Computed values

Within rev-vdW-DF2, NH on Si-terminated tetragonal MoSi2(112) at an initial Si adatom coverage of 16.9 × 10¹⁴ cm⁻² (slab cell with a surface area of 1.24 nm²) (remark: the surface itself rearranges; the layer rearranges into a lower form than its reference) is found to have a q_ads (Bader) of -1.49 e, a change in surface work function after adsorption of -0.17 eV and a highest harmonic vibrational frequency of the adsorbate of 3407 cm-1.
Within rev-vdW-DF2, Ir(C2H4)(acac)/Ir(111) (acac: acetylacetonate) is found to have a q_ads (Bader) of -0.10 e, an adsorption-induced work function change at a coverage of one adsorbate per 1.61 nm² of -1.04 eV and a highest harmonic vibrational frequency of the adsorbate of 3109 cm-1.
CHF3 adsorbed on the α-cristobalite SiO2 (101) surface (4.9 single silanols nm⁻²) (adsorbed as the whole molecule, 0.61 per square nanometre) was studied in r2SCAN+rVV10, where its adsorbate net charge from Bader analysis equals -0.01 e and its shift in the local vacuum level above the surface upon adsorption equals 0.04 eV.
CHCHCHC on the Si-terminated (10-12) surface of NbSi2 was studied in rev-vdW-DF2, where its q_ads (Bader) equals -2.54 e, its adsorption-induced work function change at a coverage of one adsorbate per 1.53 nm² equals -0.31 eV and its highest harmonic vibrational frequency of the adsorbate equals 3014 cm-1.